First-principles data

Task: estimate the r2SCAN+D3(BJ) result for a sheet of AlSCl (P3m1) (1 layer) (remark: doubtful).
Answer: CBM depth below vacuum 4.11 eV

Q: What does r2SCAN+D3(BJ)-ATM give for β-ZrSi(100) surface (Cmcm) (5.6 Å film)?
A: The WF is 3.91 eV.